Computed values

ωB97M-V/C-PCM//B3LYP-D4 predicts that the reaction of HF with Si(OH)(OSiH3)2(NHSiH3) in water to give SiH3(NH2) and SiF(OH)(OSiH3)2 (undissociated molecules at 1 mol/L in pure water, no explicit solvent) (remark: checked against only a few measurements) has a Gibbs free energy of reaction at 25 °C of -69.2 kJ/mol.

r2SCAN gives the F_O defect in melt-quenched amorphous InGaZnO4 (quench rate: 3 K/ps) (at an O site originally bonded to Ga at 1.87 Å, Zn at 2.06 Å, In at 2.12 Å) (remark: a learned potential made the glass; not checked against measurements; one site in one model; includes a lasting rearrangement of the glass) a (+/-) charge transition level below the CBM of -0.96 eV.

DD-r2SCAN gives Rh on the Hf site in monoclinic hafnium oxide (net spin 1 μB at charge -2 and 0 μB at charge -3, in a metastable form at charge -2) (remark: the host also self-traps holes; such values missed their lab check) a vertical emission energy for radiative hole capture at charge state -3 of 3.79 eV and a vertical photoionization energy for hole emission from charge state -2 of 5.73 eV.

PBE0-D3(BJ) on r2SCAN+rVV10 geometries predicts that the reaction Si-Si + NH3 → Si-NH2 + H-Si of one molecule with one Si-Si bond in Si40C44H60 model of a-SiC:H at 42 at% H (at one 2.47 Å bond picked for a low transition state, with the attacked Si bonded to 3 C and 1 Si, and the leaving Si to 3 C and 1 Si at angles of 101°, 110° and 119° to the bond) (remark: barely checked against measurements; the glass is a bond-switching model; probably about 0.2 eV too low, to judge by coupled cluster on molecules) has a barrier height ΔE‡ relative to the infinitely separated molecule and glass of 1.46 eV and a ΔE‡ relative to the molecule's lowest minimum beside the bond of 0.82 eV.

r2SCAN+rVV10 predicts that polar orthorhombic (Pca21) HfO2 with Sc on 6.25% of the cation sites and Ta on 6.25% of the cation sites (stress-free, one quasi-random Hf28Sc2Ta2O64 cell, single domain, axis 1 the long one and 3 along the polarization as counted from fluorite) has a clamped-ion contribution to the piezoelectric constant e33 of 0.63 C/m², an internal-strain part of the piezoelectric stress constant e33 of -2.01 C/m² and a frozen-ion elastic constant C33 of 455 GPa.

LAK on r2SCAN geometries predicts that an In atom (bonded to 6 O; 3.80 Å from the defect) at interstitial H (charge +1; as a hydroxyl; nearest metals Ga at 2.4 Å, In at 2.6 Å, Zn at 2.6 Å, Ga at 2.8 Å and In at 3.1 Å) in a-In–Ga–Zn–O with cation ratio In:Ga:Zn = 3:2:1 (remark: such values missed their lab check, which had only other elements; a learned potential made the glass) has a quadrupole coupling constant C_Q of ¹¹⁵In of -256 MHz.

r2SCAN-D4//ωB97X-D3(BJ) gives the electron-induced loss of a singly charged fluorine cation from gas-phase SiF4(NH3) leaving neutral SiF3(NH3) and 2 free electrons (remark: not checked against measurements) a 0 K thermochemical limit for the reaction of 24.21 eV.

r2SCAN+rVV10//rev-vdW-DF2 gives the reaction Rh(acac)(CO)2* → Rh(CH3C(O)CHC(CH2)O)(CO)2* + H* on Rh(111) precovered with 5.1 O per nm² (1.57 nm² cell, acac: acetylacetonate) (remark: the same calculation in rev-vdW-DF2 missed its lab check on clean surfaces' barriers; the slab's lower magnetic state isn't used) an E_a from the adsorbed reactant of 0.37 eV, an apparent activation barrier, referenced to the gas-phase reactant of -2.84 eV and a change in apparent activation energy relative to the clean surface, both measured from the gas phase of 0.78 eV.

HSE06 on r2SCAN geometries gives the O atom (of those within 4 Å) whose 1s level changes most at interstitial H (charge -1) in amorphous In-Ga-Zn oxide (In:Ga:Zn = 10:1:1) (remark: such values missed their lab check; a learned potential made the glass; some sites include a lasting rearrangement of the glass; most sites probably have a lower form) a size of the quadrupole coupling C_Q of ¹⁷O (mean over the 3 sites where it's bonded to 4 In) of 1.91 MHz.

PBEsol ΔSCF on r2SCAN+rVV10 geometries predicts that a Cl atom (in Cl3Mo; bonded to Mo, and to Al of the surface; one of 3 alike) of the adsorbed product of the step MoCl4* → MoCl3* + Cl* (earlier: MoCl5 dissociates at its bond to Cl) on bare (111)-oriented aluminum surface (coverage 0.91 per nm²) (remark: its lab check passed, but had no case like this; the product may have lower forms) has a Cl 2p3/2 core-level binding energy relative to E_F (calibrated against one experimental peak) of 198.81 eV.

HSE06 gives As on Ga's site in wurtzite GaN (P63mc) (charge +1, spin 1/2, about C3v symmetry, nucleus: As with 4 N at 1.91 to 2.16 Å, part of the defect, 2.16 Å from the atom with the most spin) (remark: this charge is never the stable one) an eQV_zz/h at the ⁷⁵As nucleus of -31.9 MHz, an asymmetry parameter η of 0.00, an integrated spin magnetization in the atom's Voronoi volume of 0.188 electrons, a N_s↑ − N_s↓ in the atom's PAW sphere of 0.171 electrons, a p-orbital spin population in the atom's PAW sphere of 0.001 electrons and an atomic d spin population ρ_d (PAW sphere) of -0.001 electrons.

rev-vdW-DF2//r2SCAN+rVV10 predicts that the etch step (*N)2SiF2 + CH3F(g) → (*N)SiF3 + *N(CH3) (CH3F breaking the Si-N back bond; once the site has reacted with 1 HF) on amorphous Si3N4 surface with 4.3 F/nm² and 4.3 NH/nm² (at the Si that starts bonded to F at 1.58, F at 1.58, N at 1.72 and N at 1.74 Å, whose 1.72 Å bond breaks, 1.16 nm² cell) (remark: not checked against measurements; one patch of a glass that a learned potential made; one site of one small amorphous model; the surface is metastable, as it has a lower form) has an energy of adsorption before reaction (negative = favourable) of -0.36 eV and a net energy change from non-interacting reactants to product at the preferred site among those tested of -1.19 eV.

HSE06 on r2SCAN+rVV10 geometries predicts that rock salt ZnO with uncompensated vacancies on 4.17% of the O sites (stress-free, Zn48O46 cell) (remark: not checked against measurements) has a valence band offset relative to the wurtzite phase (anion-aligned) of 1.69 eV and a CBO with respect to the wurtzite phase (anion-aligned, positive if higher than in wurtzite) of 0.11 eV.

CCSD(T)//PBE0-D3(BJ) predicts that the gas-phase reaction TiH → Ti + H (remark: not checked against measurements; a ground state's spin is unsure; a large T1 diagnostic) has a bond dissociation enthalpy at 298 K of 209.1 kJ/mol.

PW6B95-D3(BJ)//ωB97X-D3(BJ) gives the product complex of the gas-phase silylation Rh(C2H4)2(acac) + Si2H6 → Rh(C2H4)2(SiH3) + SiH3OC(CH3)(CHC(CH3)(O)) (singlet; acac: acetylacetonate) (remark: not checked against measurements) an enthalpy relative to the separated reactants at 298 K of -116.1 kJ/mol.

rev-vdW-DF2//r2SCAN+rVV10 gives the etch step (*O)Si(OH)3 + H2O(g) + H2O(g) → *OH + H2O(g) + Si(OH)4(g) (H2O breaking the last Si-O back bond, with a second H2O as the proton's relay; once the site has reacted with 2 H2O) on SiO2 (amorphous, OH surface density 4.1/nm²) (at the Si that starts bonded to O at 1.61, O at 1.61, O at 1.63 and O at 1.65 Å, whose 1.63 Å bond breaks, 1.45 nm² cell) (remark: not checked against measurements; one patch of a glass that a learned potential made; one site of one small amorphous model; the surface is metastable, as it has a lower form) an energy of co-adsorption of both molecules prior to reaction (exothermic negative) of -1.33 eV, a ΔE_rxn with reactants and products at infinite separation of 0.64 eV, a reaction energy from separated reactants to adsorbed products of -0.86 eV and a ΔE_des for removal of both gas-phase products of 1.50 eV.

RPBE on rescaled rev-vdW-DF2 geometries predicts that a single I-for-Nb substitution 1.2 Å under the terminating Si plane of NbSi2(10-12) (I relaxes off the site) (remark: the same calculation in rev-vdW-DF2 missed its lab check on pure metals; a host atom moved far off its site; reference state: a host atom moved far off its site) has an energy of segregation from the corresponding site 4.1 Å deep to this site (negative if favorable) of -4.91 eV.

r2SCAN+rVV10//rev-vdW-DF2 gives the reaction Ti(CH3)2Cp2* + H* → Ti(CH3)2(Cp)* + CpH* on Al-terminated Al3Ti(110) (remark: the same calculation in rev-vdW-DF2 missed its lab check; may include the slab's own magnetism; only an estimate, as no saddle converged) a reaction barrier referenced to the separately adsorbed reactants of 1.90 eV.

rev-vdW-DF2 gives gaseous Ru(C5H5)(CO)2Cl (from the crystal with space group P21/c, 4 formula units per primitive cell) a net dipole moment of 6.04 D, a harmonic frequency of the softest vibrational mode of 35 cm^-1, an average Ru–Cl bond length of 2.387 Å and an average Ru–C bond length of 2.147 Å.

r2SCAN with HSE06 band edges gives Ce on Al's site in α-Al2O3 (R-3c) (remark: less sure for a partly filled d or f shell; the host's gap may be too narrow; not checked against measurements) a (+/0) charge transition level above the VBM of 4.24 eV and a (+/0) charge transition level below the CBM of 3.87 eV.

r2SCAN-D4/SMD//B3LYP-D4 with no outer waters predicts that [Al(H2O)6]^3+ + CH4N2O <=> [Al(CH4N2O)(H2O)5]^3+ + H2O (aqueous) (ligand, in any protonation state: urea) (remark: the same calculation in ωB97M-V/SMD missed its lab check; the method's mean absolute error on like measurements is 8.8 log units) has a binding constant expressed as log10 K at 25 °C of 2.8.

HSE06 on r2SCAN geometries gives an O atom (neighbours Ga at 1.88 Å (which has 4 O), Ga at 1.90 Å (4 O), In at 2.13 Å (5 O); 2.63 Å from the defect) at interstitial H (charge -1; as H on metal; nearest metals In at 1.9 Å, Ga at 2.4 Å, In at 2.6 Å, Ga at 2.9 Å and In at 3.0 Å) in amorphous In-Ga-O with In:Ga = 2:1 (remark: such values missed their lab check; a learned potential made the glass; usually not the lowest form at this charge) a ¹⁷O quadrupolar coupling constant C_Q of -4.39 MHz and an electric field gradient asymmetry parameter of 0.45.

rev-vdW-DF2//r2SCAN+rVV10 predicts that the reaction MoO2Cl2 → MoO2Cl* + Cl* (dissociative adsorption) on TiO2 (anatase, clean (101) surface) (1.16 nm² cell) (remark: not checked against measurements) has a ΔE_ads before reaction (negative if bound) of -1.06 eV and an energy of reaction, from isolated reactants to product of -1.40 eV.

optB88-vdW//rev-vdW-DF2 predicts that the SiH4 adsorbate on W(110) (remark: the same calculation in rev-vdW-DF2 missed its lab check) has an energy of adsorption (negative = exothermic) of -2.46 eV.